[HSE06] 4H-silicon carbide (No. 186), substitutional magnesium on the silicon site next to substitutional boron on the silicon site (Mg_Si–B_Si), 4H polytype, charge +1, spin 1, on the quasi-cubic site of Si and the quasi-cubic site of Si, about C1 symmetry, nucleus: C with 4 Si at 1.88 to 1.90 Å, 2.93 Å from the atom with the most spin: principal ¹³C hyperfine value (smallest in size) = 3.33 MHz, principal ¹³C hyperfine value (middle in size) = 3.44 MHz, principal ¹³C hyperfine value (largest in size) = 12.7 MHz, core-polarization part of the isotropic ¹³C hyperfine coupling = -3.33 MHz
[HSE06] diamond (carbon), substitutional hafnium impurity (Hf_C), charge -1, spin 1/2, about D2d symmetry, nucleus: C with 4 C at 1.54 to 1.57 Å, 2.96 Å from the atom with the most spin, mean of 8 alike: principal ¹³C hyperfine value (smallest in size) = 7.91 MHz, principal ¹³C hyperfine value (middle in size) = 8.18 MHz, principal ¹³C hyperfine value (largest in size) = 9.12 MHz, core-polarization part of the isotropic ¹³C hyperfine coupling = 0.38 MHz